Simulation summary

Compound	Symmetry	System	Method	Remark	Result
Al6Cu3Sr2(10-10) slab	P-62m, no. 189	6.7 Å film	HSEsol+SOC	doubtful	electronic density of states near the Fermi level (within about 0.2 eV) 0.275 states/eV per atom
Nb4AgSnC2	P-6m2	(11-20) surface, 7.9 Å film	HISS	-	electronic density of states near the Fermi level (within about 0.2 eV) 0.372 states/eV per atom
Mo2Ti2N3(100) slab	I4/mmm, no. 139	10.5 Å film	PBEsol	-	electronic density of states near the Fermi level (within about 0.2 eV) 0.511 states/eV per atom
Rh3W(100) slab	I4/mmm, no. 139	9.5 Å film	PBEsol	-	electronic density of states near the Fermi level (within about 0.2 eV) 0.899 states/eV per atom
NiThSi(100) slab	I41md, no. 109	8.1 Å film	r²SCAN	-	electronic density of states near the Fermi level (within about 0.2 eV) 0.761 states/eV per atom
Ga3PdSr2(11-20) slab	P-6m2, no. 187	6.5 Å film	r²SCAN	doubtful	electronic density of states near the Fermi level (within about 0.2 eV) 0.701 states/eV per atom
IrCo2Ni2Al5	P4mm	-	optB86b-vdW+SOC	-	electronic density of states near the Fermi level (within about 0.2 eV) 0.433 states/eV per atom; largest local spin magnetic moment μ_spin 0.534 μ_B; maximum on-site orbital magnetic moment (absolute value) 0.025 μ_B
Pd5Se4(100) slab	P21/c, no. 14	12.9 Å film	PBEsol	-	electronic density of states near the Fermi level (within about 0.2 eV) 0.531 states/eV per atom
Mg2Ga2Al3	C2/m	-	HSE06	-	electronic density of states near the Fermi level (within about 0.2 eV) 0.236 states/eV per atom
Au3BaSi(11-20) slab	R3m, no. 160	16.9 Å film	HSE06	doubtful: the cells may differ in a second way, such as a distortion that only some of them made, so their differences needn't come from the stated change	electronic density of states near the Fermi level (within about 0.2 eV) 0.301 states/eV per atom
NiPdLa4(101) slab	P4/mcc, no. 124	9.5 Å film	WC	-	electronic density of states near the Fermi level (within about 0.2 eV) 1.262 states/eV per atom
Al3Pt(100) slab	Pnma, no. 62	6.8 Å film	mBEEF	-	electronic density of states near the Fermi level (within about 0.2 eV) 0.175 states/eV per atom
Fe2CoNi3	P-3m1	(11-20) surface, 7.4 Å film	PBEsol	-	electronic density of states near the Fermi level (within about 0.2 eV) 1.127 states/eV per atom; spin polarisation near the Fermi level -69.37 %; largest local spin magnetic moment μ_spin 2.929 μ_B
ZnAuPdSc(110) slab	F-43m, no. 216	6.8 Å film	r2SCAN+D3(BJ)	doubtful: the k-mesh, or the interpolation on it, may be too coarse	electronic density of states near the Fermi level (within about 0.2 eV) 0.589 states/eV per atom
AlPd2Pt(101) slab	I4/mcm, no. 140	11.1 Å film	r²SCAN	-	electronic density of states near the Fermi level (within about 0.2 eV) 0.552 states/eV per atom
Sc4ZnC2Bi	P-6m2	(11-20) surface, 8.4 Å film	r2SCAN+rVV10	-	electronic density of states near the Fermi level (within about 0.2 eV) 0.627 states/eV per atom
Hf5MnRh4	P4/mmm	-	r2SCAN+rVV10	doubtful	electronic density of states near the Fermi level (within about 0.2 eV) 0.728 states/eV per atom
Co6LiGe6(10-11) slab	P6/mmm, no. 191	7.5 Å film	HSE06	-	electronic density of states near the Fermi level (within about 0.2 eV) 0.359 states/eV per atom
Co3Ta(0001) slab	P63/mmc, no. 194	6.2 Å film	PBEsol	-	electronic density of states near the Fermi level (within about 0.2 eV) 1.044 states/eV per atom; spin polarisation near the Fermi level -74.76 %; largest local spin magnetic moment μ_spin 1.020 μ_B
Au2SiTe4(101) slab	I-42m, no. 121	10.4 Å film	HSE06	-	electronic density of states near the Fermi level (within about 0.2 eV) 0.505 states/eV per atom
GaRhZr4(100) slab	I422, no. 97	13.3 Å film	PBEsol	-	electronic density of states near the Fermi level (within about 0.2 eV) 1.040 states/eV per atom
U2SbN2(100) slab	I4/mmm, no. 139	7.6 Å film	PBEsol	-	electronic density of states near the Fermi level (within about 0.2 eV) 1.530 states/eV per atom; spin polarisation near the Fermi level 65.52 %; largest local spin magnetic moment μ_spin 0.908 μ_B
rock-salt InSe	Fm-3m	(001) surface, 14.5 Å film	r²SCAN	-	electronic density of states near the Fermi level (within about 0.2 eV) 0.417 states/eV per atom
LaBa4O5(100) slab	I4, no. 79	17.1 Å film	r²SCAN	-	electronic density of states near the Fermi level (within about 0.2 eV) 0.240 states/eV per atom